First-principles data

tetragonal Si$_{2}$ZrGeO$_{8}$ (space group I-42m) was studied in MACE-MPA-0 (machine-learned potential), where its lowest optical phonon at the zone centre (negative if imaginary) equals 68.19 cm⁻¹.

tetragonal Ti$_{2}$Ir$_{2}$Zn (space group P4/mbm) (with the lattice vectors of Hf$_{2}$Ir$_{2}$Zn) was studied in AM05, where its theoretical band gap equals 0.00 eV.

Within DFT (r2SCAN), trigonal MgCo$_{2}$F$_{6}$ (space group P-31m) (remark: doubtful: it relaxed to a cell whose proportions differ from the given one's by over 8%) is found to have a volume of 11.0 Å³/atom.

Within r²SCAN+rVV10, alpha-GeSe (uniaxial [010] strain of +0.75%) is found to have a longest distance from Se to its first shell of neighbours of 2.569 Å and a mean transverse strain of -0.356 %.

tetragonal FeCo$_{5}$Al$_{4}$ (space group P4/mmm) was studied in DFT (r2SCAN), where its magnetic moment equals 0.56 μB/atom.

Sr2CoWO6 (space group Fm-3m) was studied in DFT-PBEsol, where its formation energy equals -2.41 eV/atom.

Within r²SCAN+SOC, Ta2Pb (space group I4/mmm) is found to have a density of states within about 0.2 eV of the Fermi level of 0.372 states/eV per atom and a mean Fermi velocity of 4.837 10⁵ m/s.

triclinic Hf$_{2}$Ga$_{3}$ (space group P-1) was studied in DFT (r2SCAN), where its formation energy equals -0.34 eV/atom.

Within r²SCAN+D3(BJ), trigonal ZrP$_{2}$O$_{6}$H$_{2}$ (space group P-3m1) (biaxially strained by -0.8% in the (0001) plane) is found to have an electron effective mass of 1.13 m_e.

Within SevenNet-0 (machine-learned potential), orthorhombic CoNi$_{3}$Ge$_{2}$Si$_{2}$ (space group Amm2) is found to have a lowest optical phonon at the zone centre (negative if imaginary) of 111.2 cm⁻¹.

rhombohedral Sc$_{4}$Ru (space group R-3m) was studied in SevenNet-0 (machine-learned potential) (remark: without LO-TO splitting), where its highest zone-center phonon equals 216 cm-1.

PdSe (space group R-3m) was studied in vdW-DF3-opt2, where its density of states within about 0.2 eV of the Fermi level equals 0.575 states/eV per atom and its mean Fermi velocity equals 6.427 10⁵ m/s.

rhombohedral Ca$_{3}$Ni$_{8}$Ga (space group R3m) (at 5 gigapascals) was studied in DFT-PBEsol, where its theoretical band gap equals 0.00 eV.

Within r²SCAN+rVV10, ZrMo2SnSe8 (space group P2/m) is found to have a formation energy of -0.63 eV/atom.

triclinic C$_{10}$HgMn$_{2}$O$_{10}$ (space group P-1) (at 3 gigapascals) was studied in hybrid DFT (HSE06), where its theoretical smallest direct gap equals 3.894 eV.

Within DFT (r2SCAN), monoclinic CdSnAsP (space group C2) (C2-type order, 67% pairs of dissimilar atoms) is found to have a volume of 26.9 Å³/atom.

monoclinic BiBr$_{2}$I (space group C2/m) was studied in HSE06+D3, where its mean distance from the Bi site to its 6 nearest neighbours equals 2.942 Å.

Within DFT-PBEsol, orthorhombic Ti$_{5}$Si (space group Cmmm) (remark: doubtful: it relaxed to a cell whose proportions differ from the given one's by over 8%) is found to have a density of states within about 0.2 eV of the Fermi level of 1.347 states/eV per atom, a shear modulus (Hill average) of 43.48 GPa, a Young's modulus (Hill average) of 117.4 GPa, a Poisson's ratio (Hill average) of 0.351, a longitudinal speed of sound in a polycrystal of 6.308 km/s and a transverse speed of sound in a polycrystal of 3.026 km/s.

Within PBEsol+D3, rhombohedral HgGa$_{4}$As$_{4}$S (space group R3m) (remark: doubtful: the gap is so narrow that the bands may be inverted) is found to have a hole mass (harmonic mean over directions) of 0.058 m_e.

Within DFT (LDA), NiCd3 (space group Pm-3m) is found to have a bulk modulus of 116 GPa.

A15 Ta$_{3}$Sn was studied in DFT (r2SCAN), where its lattice constant a equals 5.299 Å, its density equals 14.77 g/cm³, its mean distance to the nearest neighbour equals 2.728 Å, its shortest distance from Ta to its first shell of neighbours equals 2.649 Å and its longest distance from Ta to its first shell of neighbours equals 3.245 Å. Measurements on it find a = 5.278 Å (beta-W type, polycrystal, X-ray diffraction).

hexagonal MnFe (space group P-6m2) (P-6m2-type order, 64% pairs of dissimilar atoms) was studied in DFT (r2SCAN) (remark: doubtful: the cells may be in different spin or electronic states, so their differences needn't come from the stated change), where its energy relative to the P-3m1 order equals -469.7 meV/atom.

Within DFT (LDA), Ti3NiRh2 (space group P4/mmm) is found to have a formation energy of -0.63 eV/atom.

Within GFN1-xTB (tight binding), monoclinic ordered In$_{0.2}$Ga$_{0.8}$P (space group Cm) is found to have a volume of 23.0 Å³/atom.

YCo (space group Cmcm) (-1% uniaxial strain along [100]) was studied in hybrid DFT (HSE06), where its theoretical band gap equals 0.00 eV.

BiSe2 (space group P-1) was studied in HSE12+SOC, where its theoretical smallest direct gap equals 0.672 eV.

CdPt4PdSb (space group P4/mmm) was studied in DFT (r2SCAN), where its volume equals 17.4 Å³/atom.

Within DFT-PBEsol, monoclinic K$_{3}$SiTe$_{3}$ (space group C2/m) is found to have a formation energy of -0.79 eV/atom.

Within PET-OMat-S (machine-learned potential), monoclinic In$_{4}$B$_{2}$N$_{4}$AsP (space group Cm) (remark: without LO-TO splitting) is found to have a highest zone-center phonon of 908 cm-1.

Within DFT-PBEsol, CeLaCd3Pb3 (space group P-4m2) is found to have a density of states within about 0.2 eV of the Fermi level of 1.287 states/eV per atom.

Within DFT-PBEsol, monoclinic Ru$_{5}$Co$_{2}$ (space group C2/m) (FM configuration) is found to have a volume of 12.7 Å³/atom.

Within DFT (LDA), tetragonal Co$_{4}$Pt$_{5}$Cu (space group P4/mmm) is found to have a lowest optical phonon at the zone centre (negative if imaginary) of 48.16 cm⁻¹.